Calculations on diffusion of interstitial Li in hafnium oxide (polar orthorhombic, charge state +1) with RPA+ on HSE06's orbitals (remark: this method missed its lab check) yield a migration barrier (along [0 0 1]) of 1.16 eV.

Calculations on a (10-11) slab of Mn2Hf (space group #194) (top layer HfMn, then Mn) with r²SCAN yield a work function of 3.99 eV.

Calculations on a (0 0 1) slab of Ag5PO4Te (space group #129) (top layer Te, then 4 Ag, from the bulk band edges) with r²SCAN yield an ionization energy of 5.14 eV.

Calculations on a (1 1 0) slab of Mo4Gd4O11 (space group #55) (top layer 2 Mo, then Mo2O2) with r2SCAN+U yield a mean surface energy of 1.59 J/m², a filled surface states above valence top of 0.59 eV, an empty surface states below conduction bottom of 0.30 eV and a mean tensile surface stress averaged over directions of 0.4 N/m.